| Formula | Symmetry | Case | Theory | a-axis κ_ph within one 100 nm crystallite [W/mK] | Grain-interior phonon thermal conductivity parallel to b at 100 nm grain size [W/mK] | Intragrain lattice thermal conductivity along c for a grain size of 100 nm [W/mK] |
|---|---|---|---|---|---|---|
| tetragonal ScGeNbO6 | P42nm | at 300 K | r²SCAN | 6.9 | 6.9 | 5.8 |
| triclinic SrY2Si3O10 | P-1 | at 300 K | r²SCAN | 2.7 | 2.3 | 2.3 |
| monoclinic Ba3In2As4 | C2/c | at 300 K | r²SCAN+rVV10 | 0.84 | 0.90 | 0.71 |
| tetragonal Mg2ZnWN4 | I-42m | at 600 K | r²SCAN | 10 | 10 | 7.2 |
| trigonal BiMnSbO6 | P-31c | at 600 K | r²SCAN+U | 2.8 | 2.8 | 2.2 |
| trigonal Ca2NiMnO6 | P312 | at 600 K | r²SCAN+U | 2.6 | 2.6 | 14 |
| rhombohedral ordered Hf0.25Zr0.75S2 | R-3m | at 300 K | r²SCAN+rVV10 | 5.1 | 5.1 | 1.0 |
| orthorhombic Ba3BiO3Cl3 | Pnma | at 300 K | r²SCAN+rVV10 | 0.90 | 1.0 | 0.43 |
| trigonal CaTiTeO6 | P312 | at 300 K | r²SCAN | 5.8 | 5.8 | 3.1 |
| rhombohedral ordered Ga0.8Al0.2Sb | R3m | at 300 K | r²SCAN+rVV10 | 10 | 10 | 6.1 |
| monoclinic Sr5CaO6 | C2/m | at 300 K | r²SCAN | 3.8 | 3.7 | 3.7 |
| LaY3S6 | P21/m | at 600 K | r²SCAN | 1.1 | 1.9 | 1.4 |